1. a-InGaZnO4 (cooling rate 270 K/ps), O atom (bonded to 1 In, 1 Ga and 2 Zn; 2.73 Å from the defect) at interstitial H (charge -1; as a hydroxyl; nearest metals Zn at 2.3 Å, In at 2.5 Å, In at 2.6 Å, In at 2.7 Å and In at 2.9 Å): r²SCAN (remark: not checked against measurements; a learned potential made the glass; metals trap two of the electrons, and in HSE06 such forms are almost never as stable as charge +1; without the cell's charged background, about 0.2 eV higher per unit of positive charge; with the core hole its sign may differ) initial-state O 1s core-level shift (CLS) from the mean O binding energy in the defect-free film 0.11 eV, initial-state chemical shift of the O 1s XPS binding energy from the same atom's defect-free value -0.13 eV